Within HSE06, a Ga dangling bond (backed by three N) with Zn in place of the Ga near the interface of SiO2 on the polar faces of GaN (0.6 Å into the GaN from interface 1, the Ga face, (0001), of GaN against SiO2) (remark: one site in one model; a hybrid's energy for a metal is a doubtful reference; not checked against measurements) is found to have a passivation reaction energy (negative if exothermic) exchanging atoms with hcp Zn and α-Ga (Fermi level at mid-gap of GaN) of 0.66 eV.